DFT results

trigonal Sc6GaB2Al3N12 in P31m, trigonal
functional: DFT-PBEsol
density: 3.663 g/cm³
mean distance to the nearest neighbour: 1.864 Å
lattice constant a: 5.566 Å
lattice constant c: 10.31 Å
mean distance from Ga to its 4 nearest neighbours: 2.127 Å
mean distance from B to its 4 nearest neighbours: 1.732 Å